## Ba2Ca2ZnCdS6 (space group Amm2)
r2SCAN results
remark: doubtful: the cell and its end members may not have kept one structure
energy of mixing from BaCaZnS3 and BaCaCdS3 in the Cmcm structure: 2.108 meV/atom